Computed values

BaY7Mo8F48 (space group R-3) | r2SCAN+U | shear modulus 13 GPa | Young's modulus 24 GPa
Rb3Ge4 (space group Immm), (001) surface | r²SCAN | surface energy 0.2 J/m2
Bi2TeS5 (space group Cmcm) | r2SCAN+rVV10 | volume 30 Å³/atom
Cd4Al6O12Te (space group I-43m) | HSE06 | calculated band gap 3.9 eV
LiTeBr4 (space group P-1), (1 0 0) surface plane | r2SCAN+rVV10 | surface energy 0.2 J/m2
Mg3Co2O7 (space group P2/c) | r²SCAN | largest atomic moment 0.76 μB | magnetisation 0.00 T | lead of parallel spins over the best other order -6 meV per magnetic atom
CuGa3P2Se2 (space group P-4m2) | r²SCAN | net magnetic moment 0.0 μB/atom
LaCuSe2 (space group P2_1/c), (1 1 1) surface plane | r2SCAN+rVV10 | surface energy 0.7 J/m2
KYSiS4 (space group P2_1) | HSE06 | calculated least direct gap 3.95 eV | calculated band gap with spin-orbit coupling 3.91 eV | density 2.68 g/cm³ | energy above competing phases -35 meV/atom
PbCo7B16O32 (space group C2) | r2SCAN+U | net magnetic moment 0.1 μB/atom
ScPt5Ge (space group P4/mmm), (0 0 1) surface plane | r²SCAN | surface energy 1.6 J/m2
Ti3NiZn2 (space group P-3m1), (01-11) surface plane | r2SCAN+rVV10 | surface energy 2.2 J/m2
LiMgPdSn (space group F-43m), (2 1 0) surface plane | r²SCAN | surface energy 1.0 J/m2
Zr5As2Te4 (space group C2/m) | r2SCAN+rVV10 | formation energy -1.2 eV/atom
Bi4TeS5 (space group C2/m) | r2SCAN+rVV10 | volume 30 Å³/atom
Li2PbGeS4 (space group I-42m) | r2SCAN+rVV10 | formation energy -1.0 eV/atom